a-TaHfMgOx (Ta:Hf:Mg = 40:35:25)
functional: r2SCAN
remark: a learned potential made the glass
zero-frequency dielectric constant: 16.9

a-SiBNaOx (Si:B:Na = 61:29:10)
functional: r2SCAN
remark: a learned potential made the glass
zero-frequency dielectric constant: 4.44

amorphous Hf79Al12Si9 oxide
functional: r2SCAN
remark: a learned potential made the glass
zero-frequency dielectric constant: 16.6

a-Al-Si-O-N (cation ratio Al:Si = 58:42, N/(N+O) = 0.25)
functional: r2SCAN
remark: a learned potential made the glass
zero-frequency dielectric constant: 7.66

a-AlPBOx (Al:P:B = 52:27:21)
functional: r2SCAN
remark: a learned potential made the glass
zero-frequency dielectric constant: 5.22

amorphous Ge25Sb20S40Te15
functional: r2SCAN
remark: a learned potential made the glass
zero-frequency dielectric constant: 20.5

a-TiLaOx (Ti:La = 53:47)
functional: r2SCAN
remark: a learned potential made the glass
zero-frequency dielectric constant: 25.3

a-SiLiZnOx (Si:Li:Zn = 73:22:5)
functional: r2SCAN
remark: a learned potential made the glass
zero-frequency dielectric constant: 4.94

a-TiZrLaOx (Ti:Zr:La = 35:33:32)
functional: r2SCAN
remark: a learned potential made the glass
zero-frequency dielectric constant: 25.1

a-Ge–Si–Te–Se (28 at.% Ge, 20 at.% Si, 30 at.% Te and 22 at.% Se)
functional: r2SCAN
remark: a learned potential made the glass
zero-frequency dielectric constant: 15.7

amorphous B40Na30Si30 oxide
functional: r2SCAN
remark: a learned potential made the glass
zero-frequency dielectric constant: 5.05

a-Si-Ca-O-N (cation ratio Si:Ca = 89:11, N/(N+O) = 0.33)
functional: r2SCAN
remark: a learned potential made the glass
zero-frequency dielectric constant: 6.50

a-HfAlSiZrOx (Hf:Al:Si:Zr = 44:23:18:15)
functional: r2SCAN
remark: a learned potential made the glass
zero-frequency dielectric constant: 13.4

a-Ge–Sb–Se–S (23 at.% Ge, 29 at.% Sb, 24 at.% Se and 24 at.% S)
functional: r2SCAN
remark: a learned potential made the glass
zero-frequency dielectric constant: 18.1

a-TiTaGeOx (Ti:Ta:Ge = 77:12:11)
functional: r2SCAN
remark: a learned potential made the glass
zero-frequency dielectric constant: 23.8

a-InZnZrOx (In:Zn:Zr = 51:40:9)
functional: r2SCAN
remark: a learned potential made the glass
zero-frequency dielectric constant: 16.4

a-AlZrGaTiOx (Al:Zr:Ga:Ti = 39:39:17:5)
functional: r2SCAN
remark: a learned potential made the glass
zero-frequency dielectric constant: 16.3

amorphous Si55Li33Y12 oxide
functional: r2SCAN
remark: a learned potential made the glass
zero-frequency dielectric constant: 6.93

amorphous Zr73La27 oxide
functional: r2SCAN
remark: a learned potential made the glass
zero-frequency dielectric constant: 24.3

amorphous Al66Mg25Y9 oxide
functional: r2SCAN
remark: a learned potential made the glass
zero-frequency dielectric constant: 9.85

a-TaZrHfOx (Ta:Zr:Hf = 68:17:15)
functional: r2SCAN
remark: a learned potential made the glass
zero-frequency dielectric constant: 19.4

a-InWZrOx (In:W:Zr = 85:10:5)
functional: r2SCAN
remark: a learned potential made the glass
zero-frequency dielectric constant: 18.7

a-Si0.881N0.119:H (41 at.% H, mass density 1.725 g cm⁻³)
functional: r2SCAN
remark: a learned potential made the glass
zero-frequency dielectric constant: 8.87

a-Ge–Sb–Te (24 at.% Ge, 20 at.% Sb and 56 at.% Te)
functional: r2SCAN
remark: a learned potential made the glass
zero-frequency dielectric constant: 36.7